Q: What does r2SCAN+rVV10 give for the reaction O-H* + MoO2Br2 → O-MoOBr2(OH)* on amorphous HfO2 with 6.7 OH per nm² (1.19 nm² cell) (remark: one patch of a glass that a learned potential made)?
A: The length of the new H-O bond in the product is 0.96 angstrom and the length of the new Mo-O bond in the product is 1.81 angstrom.

Q: What does r2SCAN+rVV10 give for the reaction MoO2Br* + H2 → MoHOBr(OH)* on amorphous SiO2 with 4.1 OH nm⁻² after the reaction O-H* + MoO2Br2 → O-MoO2Br* + HBr (A = 1.45 nm² per cell) (remark: one patch of a glass that a learned potential made; the slab has a lower form)?
A: The length of the new H-O bond in the product is 0.98 angstrom and the length of the new Mo-H bond in the product is 1.70 angstrom.